crystal  symmetry  case  theory  remark  result
•Si≡Si3 defect near the HfO2/Si(001) interface  -  0.7 Å into the Si from interface 2, the lower (001) face of Si against HfO2, total charge 0, reaction: Si• + H2S → Si-SH + H  LC-ωPBE  one path at one site in one model; a route with other bond changes is lower; the released atom ends up bonded, not free; not checked against measurements  energy of the transition state relative to the neutral dangling bond alone and H2S in the gas 0.62 eV
an In vacancy near the interface of Al2O3 on As-terminated In0.5Ga0.5As(001)  -  8.4 Å into the In0.5Ga0.5As from interface 2, the lower As-terminated (001) face of In0.5Ga0.5As against Al2O3, at a site bonded to 4 As  r²SCAN  one site in one model; the defect moves or rebonds away from this site; not converged with the cell's size; the same calculation in HSE06 missed its lab check  effective correlation energy U (charge +2) -0.41 eV; effective correlation energy U (charge +1) 0.79 eV
amorphous Si3N4 with 4.3 F and 4.3 NH per nm²  -  etch step (*N)2(*NH)SiF + COF2(g) → (*N)2SiF2 + *NH(COF) (COF2 breaking the Si-N back bond (to *NH)), at the Si that starts bonded to F at 1.59, N at 1.69, N at 1.80 and N at 1.84 Å, whose 1.69 Å bond breaks, 1.16 nm² cell  r2SCAN+rVV10  its edge-sharing tetrahedra may be unusually reactive; one patch of a glass that a learned potential made; one site of one small amorphous model; other bonds change too; the path runs on past a lower adduct; the surface is metastable, as it has a lower form  zero-point correction to the reaction energy (from the separated reactants to the product) 0.08 eV
the reaction Ir(acac)3* → Ir(CH3C(O)CC(CH3)O)(acac)2* + H* on Ir(211) precovered with 2.2 B per nm²  -  1.82 nm² cell, acac: acetylacetonate  r2SCAN+rVV10//rev-vdW-DF2  the same calculation in rev-vdW-DF2 missed its lab check on clean surfaces' barriers; the clean surface was searched harder than the layer  energy of the transition state less that on the clean surface, both relative to the gas 0.96 eV
Ga2O3 with an amorphous structure  -  Ga atom (bonded to 4 O at 1.79 to 1.92 Å), defect-free quenched configuration #7  r²SCAN  such values missed their lab check; a learned potential made the glass  quadrupole coupling C_Q of ⁷¹Ga -19.1 MHz; field-gradient asymmetry η 0.61
4H-SiC  -  B_C-Mg_Si complex, 4H polytype, charge -2, spin 1/2, on the quasi-cubic site of C and the quasi-cubic site of Si, about C3v symmetry, nucleus: Mg with 3 C at 2.07 Å and 1 B at 2.21 Å, part of the defect, 2.21 Å from the atom with the most spin  HSE06  the isotropic part lacks core polarization  isotropic ²⁵Mg hyperfine coupling a -15.1 MHz; axial ²⁵Mg hyperfine coupling b (A∥ = a + 2b) -4.68 MHz
Ta2C  P-3m1  vacancy-assisted Mg migration, at a Ta lattice site with a paired Ta vacancy, rich limits bounded by the pure elements or by spontaneously forming vacancies, no competing compounds included  optB86b-vdW on r2SCAN geometries  the same calculation in r2SCAN missed its lab check; diffusion in real samples may be far faster  activation energy of diffusion with equilibrium vacancies (Ta-rich) 8.27 eV; activation energy of diffusion with equilibrium vacancies (C-rich) 7.27 eV
AlNi  Pm-3m  stretched along [100] with all other stress components relaxed to a constant 2 GPa hydrostatic tension, stress and strain in excess of their hydrostatic values  RPBE  not checked against measurements; in r2SCAN an instability sets in before the peak  ideal tensile strength (first peak of the true stress) 33.6 GPa; engineering tensile strain at the peak stress 57.5 %
gas-phase dissociative electron attachment e⁻ + SbH(iPr)2 → Sb(iPr)2⁻ + H  -  -  PBE0-D3(BJ)//ωB97X-D3(BJ)  not checked against measurements  thermochemical threshold energy at 0 K 1.73 eV
α-cristobalite SiO2(101) with 4.9 OCH3 per 100 Å²  -  etch step (*O)3Si(OCH3) + HCl(g) → (*O)2SiCl(OCH3) + *OH (HCl breaking the Si-O back bond), 1.63 nm² supercell  r2SCAN+rVV10  -  highest occupied level of the slab (before the step, relative to vacuum) -6.72 eV; lowest unoccupied level of the slab (before the step, relative to vacuum) -0.48 eV; change in the cell's outward dipole (at the transition state, from the surface before the step) -0.14 e Å
amorphous In-Ga oxide (In:Ga = 1:2)  -  O atom (bonded to 2 In and 1 Ga; 2.36 Å from the defect) at an O vacancy with one H 2.7 Å away (charge -1; as H on metal; the missing O was bonded to 1 In and 2 Ga; the metals nearest to the vacant site are Ga at 0.8 Å, In at 2.3 Å, Ga at 2.8 Å, Ga at 3.2 Å and Ga at 3.5 Å)  r²SCAN  not checked against measurements; a learned potential made the glass; metals trap two of the electrons, and in HSE06 such forms are almost never as stable as charge +1; without the cell's charged background, about 0.2 eV higher per unit of positive charge; with the core hole its sign may differ  initial-state O 1s binding-energy shift (relative to its element's mean in the defect-free film) -0.58 eV; initial-state O 1s binding-energy shift (relative to the same atom without the defect) -0.27 eV
atomic Al adsorbed on Al/Ir-terminated IrAl(110) precovered with 9.8 Al per nm²  -  1.02 nm² surface supercell  rev-vdW-DF2  this method missed its lab check on clean surfaces; the search may have missed a lower arrangement of the layer  formation energy (against Al(s)) -0.15 eV; change in adsorption energy from the clean surface (positive if weaker) 0.73 eV